DFT results

Q: What does hybrid DFT (HSE06) give for interstitial H near SiO2 on the (0001)/(000-1) faces of 4H-SiC, model 3 (interface 1, 4H-SiC(0001) (Si face) against a-SiO2, site 1.2 Å into the SiO2, nearest neighbours 1 C for charge +1 and 1 Si for charge -1) (remark: one site in one model; shallow levels aren't counted)?
A: The equilibrium defect charge at EF − EV = 0, referenced to the 4H-SiC valence band is 1 e and the stable charge state for EF at the 4H-SiC conduction band minimum is -1 e.